DFT results

Crystal & Symmetry & System & Method & Remark & Result \\
\hline
BaCu2O3 & Cmmm & -0.5% biaxial strain in the (001) plane & vdW-DF-C09 & - & density of states within about 0.2 eV of the Fermi level 0.296 states/eV per atom \\
Ag2CdSiS2Se2 & C2 & under uniaxial strain of +1.6% in the [010] direction, other dimensions fixed & B3LYP & - & computed band gap 2.0 eV \\
BaPd5 & F-43m & - & PBEsol & - & volume 18 Å³ per atom \\
Ni6Al5Ga & Cmmm & - & r2SCAN+rVV10 & - & density of states within about 0.4 eV of the Fermi level 0.433 states/eV per atom \\
La2Ag3AlSn4 & P-4m2 & - & r2SCAN & - & density of states within about 0.2 eV of the Fermi level 0.211 states/eV per atom \\
MnFeCo4Ga2 & R-3m & R-3m ordered phase, 50% dissimilar pairs & r2SCAN+rVV10 & doubtful: it includes the strain energy of another functional's geometry & energy of formation -0.2 eV per atom \\
MoS2 & P-6m2 & - & B3PW91 & - & computed smallest direct gap 2.569 eV; median energy of the optical transitions 5.224 eV \\
GeSiO4 & P-421m & +1.6% biaxial strain in the (001) plane, other dimensions held & r2SCAN & - & computed band gap 3.5 eV \\
MgLa2Co2 & Cmmm & -1.2% strain applied along the [001] axis & PBEsol+DMFT & - & largest lasting moment of a d shell in the paramagnet 0.382 μB; largest instantaneous moment of a d shell 1.476 μB; mass enhancement of the quasiparticles 1.439 \\
ordered Zr0.5Ti0.5Te2 & P2/m & - & v2-sregTM & - & computed band gap 0.0 eV \\
BaV4O6 & P4/mmm & - & r2SCAN & - & energy of formation -2.6 eV per atom \\
Cr3Pt5 & P4/mmm & fixed V3Pt5 cell & HSE06 & - & computed band gap 0.0 eV \\